Simulation summary

hybrid DFT (HSE06) predicts that Cd on Ga's site next to interstitial F in wurtzite GaN in P63mc (charge -1, spin 1/2, about C1 symmetry, nucleus: Ga with 4 N at 1.94 to 1.96 Å, 1.96 Å from the atom with the most spin) has a ⁶⁹Ga nuclear quadrupole coupling eQV_zz/h of 16.5 MHz, an asymmetry parameter of the electric-field-gradient (EFG) tensor of 0.82, a net spin within the atom's Voronoi cell of -0.007 electrons, a local s-channel spin population (PAW-sphere projection) of -0.005 electrons, a local p-channel spin population (PAW-sphere projection) of -0.011 electrons and a d-orbital spin population in the atom's PAW sphere of 0.006 electrons.